crystal	space group	functional	remark	formation energy referenced to the I4/m phases of Sr2SnZrO6 and Mg2SnZrO6 [meV/atom]
SrMgSnZrO6	I-4	PBE	doubtful: it includes the strain energy of another functional's geometry	-17.66